| Compound | Symmetry | Case | Theory | Remark | Surface energy [J/m²] |
|---|---|---|---|---|---|
| SrGa5 | P6/mmm | (11-20) surface, 6.8 Å film | vdW-DF2 | doubtful: it includes the strain energy of another functional's geometry | 0.31 |
| LaRuPdSi2 | I-4m2 | (100) surface, 8.2 Å film | GGA-PBEsol | - | 1.74 |
| CuAl2Se3I | Cm | (010) surface, 7.8 Å film | r2SCAN+D3(BJ)-ATM | - | 0.58 |
| BaCdBiF(100) slab | P4/nmm | 6.9 Å film | HISS+SOC | doubtful: it includes the strain energy of another functional's geometry | 0.48 |
| Ru2BiO6(11-20) slab | P-31m | 10.4 Å film | r²SCAN | - | 1.17 |
| Ga2AlP2Sb(010) slab | Cm | 6.0 Å film | DFT-LDA | doubtful: it includes the strain energy of another functional's geometry | 0.91 |
| Hg3ZnSe2Te2(11-20) slab | R3m | 6.6 Å film | GGA-PBEsol | - | 0.18 |
| NbVSb4(010) slab | Cm | 3.6 Å film | vdW-DF2 | doubtful: it includes the strain energy of another functional's geometry | 0.50 |
| Ta5Mn4Fe(110) slab | P4/mmm | 4.3 Å film | r²SCAN | doubtful | 2.71 |
| FrCuF3 | I4/mcm | (100) surface, 6.6 Å film | GGA-PBEsol | - | 0.19 |
| Rb2KTcO4(100) slab | I-4 | 6.3 Å film | GGA-PBEsol | - | 0.23 |
| CoB | I41/amd | (110) surface, 4.1 Å film | r2SCAN+rVV10 | - | 2.57 |
| CdHgZnTe3(11-20) slab | P3m1 | 4.5 Å film | PET-OMAD-S (machine-learned potential) | - | 0.19 |
| Cd3ZnS4(11-20) slab | R3m | 6.0 Å film | HSE | - | 0.41 |
| Ti2GaC MAX phase(11-20) slab | - | 6.1 Å film | GGA-PBEsol | - | 2.58 |
| MgPb4S4Se | Imm2 | (100) surface, 8.1 Å film | mBEEF | doubtful: it includes the strain energy of another functional's geometry | 0.31 |
| Ni6AuZn5(001) slab | P2/m | 6.2 Å film | r²SCAN | doubtful: the cell's symmetry or starting geometry may have kept it from a lower structure | 1.78 |
| NbNi2Zn3 | P4/mmm | (110) surface, 8.1 Å film | PET-OMat-S (machine-learned potential) | - | 1.58 |
| Hf2TiNbN4(11-20) slab | R3m | 6.2 Å film | MACE-MPA-0 (machine-learned potential) | - | 2.29 |
| FeCoPt4Ni2(100) slab | I4/mmm | 5.7 Å film | r²SCAN | doubtful: it includes the strain energy of another functional's geometry | 2.29 |
| CaLa2P(11-20) slab | R-3m | 8.0 Å film | PET-OMat-S (machine-learned potential) | - | 0.63 |
| SrGeN2(110) slab | I-42d | 6.0 Å film | vdW-DF-cx | doubtful: it includes the strain energy of another functional's geometry | 1.26 |
| ScIrCoIn | F-43m | (110) surface, 8.9 Å film | OFR2 | doubtful: it includes the strain energy of another functional's geometry | 1.71 |
| ZrRhAs(10-10) slab | P-62m | 5.7 Å film | GGA-PBEsol | doubtful: the cells may differ in a second way, such as a distortion that only some of them made, so their differences needn't come from the stated change | 2.16 |
| RhPt(110) slab | I4_1/amd | 8.2 Å film | HSE12s | doubtful: it includes the strain energy of another functional's geometry | 2.27 |
| MgMnAu2(110) slab | P4/mmm | 4.5 Å film | mBEEF | doubtful: it includes the strain energy of another functional's geometry | 0.96 |
| Ni8ZnSi2(010) slab | Immm | 9.3 Å film | HSE | doubtful: it includes the strain energy of another functional's geometry | 2.19 |
| HfZrAsP(11-20) slab | P-3m1 | 9.2 Å film | HSE | doubtful: it includes the strain energy of another functional's geometry | 1.78 |
| CaNbRh2(110) slab | P4/mmm | 4.4 Å film | r²SCAN | - | 1.32 |
| Ba2Au6Ge3(10-10) slab | P-62m | 20.5 Å film | r²SCAN | - | 0.55 |
| Ti3Mo3Al2(10-10) slab | R32 | 6.1 Å film | SevenNet-0 (machine-learned potential) | - | 2.15 |
| Pt2PdNi3(11-20) slab | P3m1 | 6.7 Å film | PET-OMat-S (machine-learned potential) | - | 2.03 |